DFT results

We ran r2SCAN on a neutral Ti vacancy (site 2 of 3) in C2Hf2N5Ti5 (C2/m) (42-atom cell) and found that its mean density of states in a window of roughly ±0.4 eV centred on E_F is 0.283 states/eV per atom.